Simulation summary

Task: estimate the r2SCAN result for substitutional Sn on the Al site at the Σ3 (111)[11̄0] symmetric tilt grain boundary of CsCl-type RhAl (solute at its minimum-energy site, area per solute 0.61 nm²).
Answer: nearest Al neighbor distance of the Sn solute 2.49 angstrom, nearest Rh neighbor distance of the Sn solute 2.61 angstrom and Voronoi atomic volume of segregated Sn 15.0 Å³